Calculated properties

WZrCSi (R3m, No. 160) by DFT-LDA → average DOS within approximately ±0.2 eV of the Fermi level 0.321 states/eV per atom, mean carrier speed at the Fermi energy 3.185 10⁵ m/s
Mg3SSe2 (Immm) by WC (remark: doubtful) → average electron effective mass 0.30 mₑ
UAg2Si2 (P4/nmm) by HSE06 hybrid DFT (remark: doubtful: it includes the strain energy of another functional's geometry) → formation energy per atom -0.15 eV per atom
strontium silver silicide (SrAg$_{6}$Si$_{2}$) (P4/mmm, No. 123), in the CaAg$_{6}$Si$_{2}$ lattice by SCAN → average DOS within approximately ±0.2 eV of the Fermi level 0.276 states/eV per atom